First-principles data

| Compound | Space group | System | Functional | Remark | E_f [eV atom⁻¹] |
|---|---|---|---|---|---|
| AuZn2 | Fm-3m | - | rSCAN | - | -0.14 |
| barium digermanide | P-3m1, no. 164 | - | LDA | doubtful: it includes the strain energy of another functional's geometry | -0.58 |
| Sr2CdSi | Amm2, no. 38 | - | PBEsol | - | -0.33 |
| YGaGe2 | P4/mmm, no. 123 | - | r2SCAN | - | -0.44 |
| ZnSiPSb | Cc, no. 9 | - | LDA | doubtful: it includes the strain energy of another functional's geometry | -0.09 |
| TiNbC | P-3m1, no. 164 | 4 + 4 superlattice | r2SCAN | - | -0.68 |
| CuAgAs2S2 | Pmc21, no. 26 | 1 + 1 superlattice | SG4 | - | -0.06 |
| Ba2CuAgSb2 | P-6m2 | 1 + 1 superlattice | SOGGA | - | -0.71 |